First-principles data

## MgO (space group Fm-3m), B on O's site
DFT-r2SCAN results
remark: the spin is unsure
μ_B in the PAW sphere at defect charge state q = +4: 0.13 μ_B
μ_B in the PAW sphere at defect charge state q = 0: 1.07 μ_B
μ_B in the PAW sphere at defect charge state q = -1: 0.67 μ_B
μ_B in the PAW sphere at defect charge state q = -2: 0.32 μ_B

## rhombohedral YOF, boron at the oxygen position (B_O)
DFT-r2SCAN results
remark: the spin is unsure; this charge state isn't settled
μ_B in the PAW sphere at defect charge state q = +1: 0.56 μ_B
μ_B in the PAW sphere at defect charge state q = -1: 0.61 μ_B
μ_B in the PAW sphere at defect charge state q = -2: 0.30 μ_B